At the rev-vdW-DF2 level, CHC-covered Si-terminated tetragonal MoSi2(112) (A = 1.24 nm²) (remark: the surface itself rearranges; at best metastable in rev-vdW-DF2; a forced packing, past saturation; may be far too high, as forms that rebuild the surface were set aside) shows a surface work function at 14.5 adsorbates/nm² of 3.35 eV and an average QTAIM (Bader) charge per adsorbate at 14.5 nm⁻² of -1.41 e.

According to r2SCAN+rVV10, a pseudomorphic Al film on Ag(100) (1 ML thick) has a workfunction of 4.66 eV, a minimum first-layer–substrate Ag distance of 2.83 Å, a Bader charge q per atom, first atomic layer of 0.39 e and a magnitude of the topmost atomic layer's Hirshfeld magnetic moment per atom (spin only) of 0.00 μB.

According to rev-vdW-DF2, layer of Si adatoms on the (111) surface of Cu (A = 0.9 nm²) (remark: at best metastable in rev-vdW-DF2) has a surface work function at 15.5 adsorbates/nm² of 4.72 eV, an average QTAIM (Bader) charge per adsorbate at 15.5 nm⁻² of 0.06 e, a surface work function at 16.6 adsorbates/nm² of 4.56 eV, an average QTAIM (Bader) charge per adsorbate at 16.6 nm⁻² of 0.05 e, a surface work function at 17.7 adsorbates/nm² of 4.46 eV and an average QTAIM (Bader) charge per adsorbate at 17.7 nm⁻² of 0.05 e.

At the RPBE//r2SCAN+rVV10 level, initially unpassivated molybdenum (110) surface with nitrogen adsorbed to an areal density of 1.2 atoms/nm² (cell area 0.84 nm²) (remark: r2SCAN+rVV10 missed its lab check on level shifts) shows a work function (WF) of 4.49 eV and a work function change relative to the unmodified surface of 0.11 eV.

At the r2SCAN+rVV10 level, a single Ni atom on free-standing graphene with a V4 pore formed by removing a C atom together with its three nearest neighbours, 6 rim atoms each capped by one H (adsorption geometry, 74-atom sheet under periodic boundary conditions) shows a Φ (atom side) of 4.24 eV.

At the r2SCAN+rVV10 level, a pseudomorphic Mg film on Mo(100) (1 ML thick) (remark: the slab's magnetism may be an artefact) shows a workfunction of 3.18 eV, a minimum first-layer–substrate Mo distance of 2.85 Å, a Bader charge q per atom, first atomic layer of 1.29 e and a magnitude of the topmost atomic layer's Hirshfeld magnetic moment per atom (spin only) of 0.00 μB.

According to r2SCAN, a free-standing 0.81 nm diameter [111] nanowire of IrAl in Pm-3m (20 atoms per repeat, as Al10Ir10) (remark: this method missed its lab check on elements' work functions) has a WF of 4.75 eV.

At the rev-vdW-DF2 level, SiH/Rh(211) (A = 1.07 nm²) shows a surface work function at 7.5 adsorbates/nm² of 4.82 eV, an average QTAIM (Bader) charge per adsorbate at 7.5 nm⁻² of 0.68 e, a surface work function at 9.4 adsorbates/nm² of 4.65 eV, an average QTAIM (Bader) charge per adsorbate at 9.4 nm⁻² of 0.69 e, a surface work function at 11.2 adsorbates/nm² of 4.50 eV and an average QTAIM (Bader) charge per adsorbate at 11.2 nm⁻² of 0.67 e.

According to r2SCAN+rVV10, pseudomorphic Ir on 1L-WS2 (2 ML thick) has a workfunction of 5.07 eV, a minimum first-layer–substrate S distance of 2.31 Å, a Bader charge q per atom, first atomic layer of 0.11 e, a magnitude of the topmost atomic layer's Hirshfeld magnetic moment per atom (spin only) of 0.99 μB and a top-layer ε_d relative to E_F of -1.90 eV.

At the rev-vdW-DF2//r2SCAN+rVV10 level, the F/O/Ru(0001) coadsorption system (7.9 F/nm² added to 1/4 ML of hcp-site O in a 2×2 pattern) (cell area 1.01 nm²) (remark: r2SCAN+rVV10 missed its lab check on level shifts) shows a work function (WF) of 7.29 eV and a work function change relative to the unmodified surface of 1.85 eV.

According to rev-vdW-DF2, an adlayer of atomic Zr on Si-terminated ZrSi2(021) (axes c < a < b) (0.92 nm² cell) has a surface work function at 1.1 adsorbates/nm² of 4.15 eV, an average QTAIM (Bader) charge per adsorbate at 1.1 nm⁻² of 1.01 e, a surface work function at 9.8 adsorbates/nm² of 3.91 eV and an average QTAIM (Bader) charge per adsorbate at 9.8 nm⁻² of 0.57 e.

According to rev-vdW-DF2, H/PtSi(011), Si-terminated, axes b < a < c (A = 1.58 nm²) (remark: the surface itself rearranges) has a surface work function at 15.2 adsorbates/nm² of 4.68 eV, an average QTAIM (Bader) charge per adsorbate at 15.2 nm⁻² of -0.28 e, a surface work function at 17.7 adsorbates/nm² of 4.54 eV, an average QTAIM (Bader) charge per adsorbate at 17.7 nm⁻² of -0.27 e, a surface work function at 20.3 adsorbates/nm² of 4.59 eV and an average QTAIM (Bader) charge per adsorbate at 20.3 nm⁻² of -0.28 e.

At the PBEsol on rescaled r2SCAN geometries level, a free-standing (010) nanofilm (thickness 2.34 nm) of NiSi in Pnma, orthorhombic (14 monolayers) (remark: this method missed its lab check on elements' work functions) shows a WF of 4.86 eV.

At the rev-vdW-DF2 level, the NH adsorbate layer on the Si termination of C49-TiSi2(021) (axis convention a < c < b) (A = 1.36 nm²) (remark: the surface itself rearranges) shows a surface work function at 14.7 adsorbates/nm² of 2.87 eV, an average QTAIM (Bader) charge per adsorbate at 14.7 nm⁻² of -1.44 e, a surface work function at 15.5 adsorbates/nm² of 3.42 eV and an average QTAIM (Bader) charge per adsorbate at 15.5 nm⁻² of -1.43 e.

According to r2SCAN+rVV10, Ni grown pseudomorphically on clean WC(0001) with W termination (2 ML thick) has a workfunction of 3.90 eV, a minimum first-layer–substrate W distance of 2.56 Å, a Bader charge q per atom, first atomic layer of -0.28 e, a magnitude of the topmost atomic layer's Hirshfeld magnetic moment per atom (spin only) of 1.03 μB and a top-layer ε_d relative to E_F of -1.79 eV.

At the r2SCAN+rVV10 level, Au grown pseudomorphically on TiN(111), with O filling all sites of the next N layer (1 ML thick) (remark: an idealized termination) shows a workfunction of 5.81 eV, a minimum first-layer–substrate O distance of 3.37 Å, a Bader charge q per atom, first atomic layer of 0.02 e, a magnitude of the topmost atomic layer's Hirshfeld magnetic moment per atom (spin only) of 0.00 μB and a top-layer ε_d relative to E_F of -2.56 eV.

At the rev-vdW-DF2 level, layer of N adatoms on the (0001) surface of Co (A = 0.85 nm²) shows a surface work function at 14.1 adsorbates/nm² of 6.66 eV, an average QTAIM (Bader) charge per adsorbate at 14.1 nm⁻² of -0.66 e, a surface work function at 15.3 adsorbates/nm² of 6.82 eV, an average QTAIM (Bader) charge per adsorbate at 15.3 nm⁻² of -0.63 e, a surface work function at 16.5 adsorbates/nm² of 6.98 eV and an average QTAIM (Bader) charge per adsorbate at 16.5 nm⁻² of -0.61 e.

At the r2SCAN+rVV10 level, a pseudomorphic Ir film on Cu(111) (2 ML thick) (remark: a stack has a lower form in a 2×2 cell) shows a workfunction of 5.63 eV, a minimum first-layer–substrate Cu distance of 2.66 Å, a Bader charge q per atom, first atomic layer of -0.08 e, a magnitude of the topmost atomic layer's Hirshfeld magnetic moment per atom (spin only) of 0.00 μB and a top-layer ε_d relative to E_F of -2.85 eV.

According to PBEsol on rescaled r2SCAN geometries, a free-standing 0.24 nm thick (100) film of PtAl in P213 (2 atomic layers, both faces Al/Pt-terminated and cut 0.92 Å above the next Al/Pt layer) (remark: this method missed its lab check on elements' work functions) has a WF of 5.05 eV.

According to RPBE on rescaled r2SCAN geometries, a free-standing 1.12 nm thick (112) film of TaAs in I41md (10 atomic layers, unlike faces with the top one Ta-terminated) (remark: this method missed its lab check on elements' work functions) has a work function Φ averaged over both faces of 4.06 eV.

At the PBEsol on rescaled r2SCAN geometries level, a free-standing 1.01 nm thick (0001) film of TaN in P-6m2 (7 atomic layers, both faces Ta-terminated) (remark: this method missed its lab check on elements' work functions) shows a WF of 5.15 eV.

According to r2SCAN, a free-standing (100) nanofilm (thickness 0.64 nm) of Mo2N in I41/amd, tetragonal (3 monolayers) (remark: this method missed its lab check on elements' work functions) has a WF of 3.94 eV.

According to RPBE on rescaled r2SCAN geometries, a free-standing (111) nanofilm (thickness 0.24 nm) of Ag in Fm-3m, cubic (1 ML thick) (remark: this method missed its lab check on elements' work functions) has a WF of 4.46 eV.

At the r2SCAN+rVV10 level, a pseudomorphic Cu film on fcc Co(100) (3 ML thick) shows a workfunction of 4.66 eV, a minimum first-layer–substrate Co distance of 2.54 Å, a Bader charge q per atom, first atomic layer of -0.05 e, a magnitude of the topmost atomic layer's Hirshfeld magnetic moment per atom (spin only) of 0.00 μB and a top-layer ε_d relative to E_F of -2.52 eV.

At the rev-vdW-DF2 level, Me-amd/CoSi(100) (Co/Si-terminated) (1.17 nm² cell, Me-amd: N,N'-dimethylacetamidinate) shows a surface work function at 3.4 adsorbates/nm² of 2.47 eV and an average QTAIM (Bader) charge per adsorbate at 3.4 nm⁻² of -0.73 e.

According to r2SCAN, a free-standing (100) nanofilm (thickness 0.21 nm) of AlCu3 in Pmmn, orthorhombic (1-atomic-layer slab, lattice constant a smaller than b) (remark: this method missed its lab check on elements' work functions; may not be converged in k-points) has a WF of 4.39 eV.

According to PBEsol on rescaled r2SCAN geometries, a freestanding NW (wire axis ∥ [110], D = 0.55 nm) of ScAl3 in Pm-3m, cubic (modeled as a periodic Al6Sc2 cell of 8 atoms) (remark: this method missed its lab check on elements' work functions) has a WF of 3.48 eV.

According to r2SCAN, a free-standing (101) nanofilm (thickness 0.42 nm) of IrSi in Pnma, orthorhombic (6 atomic planes, both surfaces ending in Ir 0.21 Å above the adjacent Si plane as cut) (remark: this method missed its lab check on elements' work functions; partly reconstructed from the ideal cut) has a WF of 5.10 eV.

At the r2SCAN+rVV10 level, pseudomorphic Pt on Au(111) (2 monolayers) shows a workfunction of 5.77 eV, a minimum first-layer–substrate Au distance of 2.82 Å, a Bader charge q per atom, first atomic layer of 0.02 e, a magnitude of the topmost atomic layer's Hirshfeld magnetic moment per atom (spin only) of 0.39 μB and a top-layer ε_d relative to E_F of -2.14 eV.

At the RPBE on rescaled r2SCAN geometries level, a free-standing (0001) nanofilm (thickness 0.22 nm) of Os in P63/mmc, hexagonal (1 ML thick) (remark: this method missed its lab check on elements' work functions; the relaxation wasn't fully converged) shows a WF of 5.57 eV.

According to rev-vdW-DF2, CH3O-covered Si-terminated tetragonal WSi2(112) (A = 1.24 nm²) (remark: the surface itself rearranges; at best metastable in rev-vdW-DF2; may be far too high, as forms that rebuild the surface were set aside) has a surface work function at 12.9 adsorbates/nm² of 2.51 eV and an average QTAIM (Bader) charge per adsorbate at 12.9 nm⁻² of -0.82 e.

According to RPBE on rescaled r2SCAN geometries, a free-standing (110) nanofilm (thickness 1.84 nm) of Al2Cu in I4/mcm, tetragonal (ordered nitrogen adsorption at 4.9 atoms/nm² on the upper face of a slab of 17 atomic planes, each side ending in Al initially 1.35 Å from the Al plane beneath) (remark: this method missed its lab check on elements' work functions) has a work function Φ averaged over both faces of 4.37 eV.